Calculated properties

We ran HSE06 hybrid DFT on the V_Cu defect in CuZn3InS5 (P1) (Wyck. 1a, frac. coords. 0 0 0) and found that its E(0/−) - E_VBM is 0.14 eV and its E_CBM - E(0/−) is 2.04 eV.

When the H_i defect in MoO3 (Pna21) is calculated with HSE06 hybrid DFT, the E(+/0) - E_VBM is 3.06 eV and the E_CBM - E(+/0) is 0.02 eV.

When Al_Si-Hf_Si in α-quartz SiO2 is calculated with HSE06 hybrid DFT, the E(0/−) - E_VBM is 1.62 eV and the E_CBM - E(0/−) is 6.16 eV.

We ran r2SCAN+rVV10 with HSE06 band edges on Hg on Ba's site in BaHgSe2 (Pmc21) (site 2a at 0 0.39 0.32) and found that its E(2+/0) - E_VBM is 0.01 eV, its E_CBM - E(2+/0) is 1.56 eV, its E(0/−) - E_VBM is 1.36 eV, its E_CBM - E(0/−) is 0.20 eV, its E(−/2−) - E_VBM is 1.37 eV and its E_CBM - E(−/2−) is 0.20 eV.

We ran r2SCAN meta-GGA on Al_Si-O_N in sinoite (Si2N2O) (remark: the host may rearrange around Al_Si–O_N(-2)) and found that its E(0/2−) - E_VBM is 4.80 eV.

We ran r2SCAN with HSE06 band edges on the Th_Rb defect in Rb2ThF6 (P-62m) and found that its E(3+/2+) - E_VBM is 7.23 eV, its E_CBM - E(3+/2+) is 1.50 eV, its E(0/−) - E_VBM is 8.23 eV and its E_CBM - E(0/−) is 0.49 eV.

When Li on Zn's site in smithsonite (ZnCO3) (R-3c) is calculated with r2SCAN with HSE06 band edges (remark: further charges may be stable), the E(0/−) - E_VBM is 0.99 eV and the E_CBM - E(0/−) is 4.84 eV.

When the Co_Mg defect in LiNbO3-type MgTiO3 (R3c) is calculated with r2SCAN with HSE06 band edges (remark: further charges may be stable), the E(0/−) - E_VBM is 4.07 eV and the E_CBM - E(0/−) is 1.04 eV.

When the V_N defect in spinel Sn3N4 (Fd-3m) is calculated with r2SCAN with HSE06 band edges, the E(3+/2+) - E_VBM is 0.58 eV, the E_CBM - E(3+/2+) is 1.05 eV, the E(2+/+) - E_VBM is 0.75 eV, the E_CBM - E(2+/+) is 0.89 eV and the E_CBM - E(+/0) is 0.01 eV.

We ran DD-RSH-CAM on the H_i defect in Ag3TaS4 (P-43m) and found that its E(+/−) - E_VBM is 2.13 eV and its E_CBM - E(+/−) is 1.59 eV.

We ran PBE0 on Ti_Hf-H_i in o-HfO2 (Pca21) (remark: some electrons of Ti_Hf–H_i(-6) may be the host's own; Ti_Hf–H_i(-6) may not be converged) and found that its E(3−/6−) - E_VBM is 6.31 eV.

We ran r2SCAN with HSE06 band edges on the F_O defect in Zn2GaO2N (Cmc21) and found that its E(+/0) - E_VBM is 2.61 eV and its E_CBM - E(+/0) is 0.03 eV.

When the Si_B defect in Sr2CaBN3 (P4/mmm) is calculated with r2SCAN with HSE06 band edges (remark: further charges may be stable), the E(0/−) - E_VBM is 0.48 eV, the E_CBM - E(0/−) is 1.22 eV, the E(−/2−) - E_VBM is 1.61 eV and the E_CBM - E(−/2−) is 0.09 eV.

When Au_Si-Na_i in Si is calculated with HSE06 hybrid DFT (remark: at or just beyond a band edge in HSE06), the E(2+/+) - E_VBM is -0.07 eV and the E_CBM - E(2+/+) is 1.21 eV.

When S vacancy in Ag2GeTe2S (Cmc21) is calculated with r2SCAN+rVV10 with HSE06 band edges (remark: further charges may be stable), the E(−/2−) - E_VBM is 0.18 eV and the E_CBM - E(−/2−) is 0.50 eV.

We ran r2SCAN with HSE06 band edges on the Ag_Zn defect in AgZnAsO4 (I-4) (remark: further charges may be stable) and found that its E(0/−) - E_VBM is 1.38 eV and its E_CBM - E(0/−) is 1.42 eV.

When the Cu_i defect in P4ON6 (Pnnm) is calculated with DD-RSH-CAM (remark: further charges may be stable), the E(2+/+) - E_VBM is 2.13 eV, the E_CBM - E(2+/+) is 5.60 eV, the E(+/−) - E_VBM is 4.82 eV and the E_CBM - E(+/−) is 2.91 eV.

We ran HSE06 hybrid DFT on La on Al's site next to interstitial O in α-Al2O3 (R-3c) and found that its E(2+/+) - E_VBM is 0.40 eV, its E_CBM - E(2+/+) is 7.70 eV, its E(+/0) - E_VBM is 1.44 eV, its E_CBM - E(+/0) is 6.66 eV, its E(0/2−) - E_VBM is 4.28 eV and its E_CBM - E(0/2−) is 3.82 eV.

We ran DD-RSH-CAM on the V_Cu defect in CuZn2AlSe4 (I-42m) and found that its E(0/−) - E_VBM is 0.11 eV and its E_CBM - E(0/−) is 2.88 eV.

When the F_S defect in NdEr3S6 (P21/m) (Wyckoff position 2e at (0.48, 0.25, 0.11)) is calculated with HSE06 hybrid DFT (remark: further charges may be stable; 4f levels left out), the E(+/0) - E_VBM is 1.76 eV and the E_CBM - E(+/0) is 0.04 eV.

We ran HSE06 hybrid DFT on the Sr_Sc defect in calcium ferrite-type SrSc2O4 (Wyckoff position 4c at (0.07, 0.25, 0.39)) (remark: further charges may be stable) and found that its E(0/−) - E_VBM is 0.69 eV and its E_CBM - E(0/−) is 4.46 eV.

We ran r2SCAN with HSE06 band edges on the Mg_Y defect in YAl3N4 (Cm) (remark: Its formation energy is below zero at every Fermi level, so either the crystal takes up this defect in bulk, or a competing phase that would limit it isn't listed) and found that its E(+/0) - E_VBM is 0.60 eV, its E_CBM - E(+/0) is 3.11 eV, its E(0/−) - E_VBM is 1.20 eV and its E_CBM - E(0/−) is 2.51 eV.

We ran PBE0 on Ca_Y-N_O in bixbyite Y2O3 and found that its E(3+/2+) - E_VBM is 1.78 eV, its E(2+/+) - E_VBM is 2.46 eV, its E(+/−) - E_VBM is 2.53 eV and its E(−/2−) - E_VBM is 3.45 eV.

When the O_P defect in Ca3AlP3 (Pnma) (Wyckoff position 4c at (0.1, 0.25, 0.88)) is calculated with r2SCAN with HSE06 band edges, the E(+/0) - E_VBM is 1.54 eV and the E_CBM - E(+/0) is 0.02 eV.

We ran r2SCAN meta-GGA on Ti_Zr-Y_Zr in monoclinic ZrO2 and found that its E(0/−) - E_VBM is 0.11 eV and its E(−/2−) - E_VBM is 3.62 eV.

We ran DD-RSH-CAM on the Li_i defect in Li4SrP2 (R-3m) and found that its E(+/0) - E_VBM is 1.91 eV and its E_CBM - E(+/0) is 0.03 eV.

When the Cu_Be defect in BeSeO3·H2O (P212121) is calculated with r2SCAN with HSE06 band edges, the E(+/0) - E_VBM is 1.03 eV, the E_CBM - E(+/0) is 5.55 eV, the E(0/−) - E_VBM is 3.52 eV, the E_CBM - E(0/−) is 3.06 eV, the E(−/2−) - E_VBM is 4.94 eV and the E_CBM - E(−/2−) is 1.64 eV.

We ran r2SCAN with HSE06 band edges on the O_i defect in pseudowollastonite-type BaGeO3 (C2/c) and found that its E(+/0) - E_VBM is 1.29 eV, its E_CBM - E(+/0) is 4.13 eV, its E(0/2−) - E_VBM is 2.71 eV and its E_CBM - E(0/2−) is 2.71 eV.

When C on Sb's site in AgIn2SbTe2 (Cmc21) is calculated with r2SCAN+rVV10 with HSE06 band edges, the E(0/−) - E_VBM is 0.20 eV and the E_CBM - E(0/−) is 0.28 eV.

We ran r2SCAN with HSE06 band edges on interstitial H in Ca2HfO4 (Pbam) and found that its E(+/−) - E_VBM is 3.46 eV and its E_CBM - E(+/−) is 2.00 eV.

When the N_Se defect in rock-salt SrSe (Fm-3m) is calculated with r2SCAN+rVV10 with HSE06 band edges, the E(2+/+) - E_VBM is 0.33 eV, the E_CBM - E(2+/+) is 2.74 eV, the E(+/0) - E_VBM is 0.48 eV, the E_CBM - E(+/0) is 2.58 eV, the E(0/−) - E_VBM is 1.42 eV and the E_CBM - E(0/−) is 1.64 eV.

When the N_S defect in ordered SrSe0.2S0.8 (C2/m) (4i site at (0.2, 0, 0.3)) is calculated with HSE06 hybrid DFT (remark: further charges may be stable), the E(2+/0) - E_VBM is 0.80 eV, the E_CBM - E(2+/0) is 2.49 eV, the E(0/−) - E_VBM is 1.73 eV and the E_CBM - E(0/−) is 1.56 eV.